First-principles data

Formula, Space group, Method, Computed Eg [eV]
TiCoCuSn, F-43m, HSE06 hybrid DFT, 0.0
Zr4FePd, P4/mcc, r2SCAN meta-GGA, 0.0
sodium hexafluorogallate (Na3GaF6), R-3, HSE06 hybrid DFT, 8.6
RbLaCdSe3, Cmcm, HSE06 hybrid DFT, 2.9
Ag2CoCl4, I-42m, HSE06 hybrid DFT, 3.6
NaLiIrF6, P-31c, HSE06 hybrid DFT, 2.1
Sr2CuAl, Amm2, r2SCAN meta-GGA, 0.0
Ba3NpO6, C2/m, HSE06 hybrid DFT, 4.1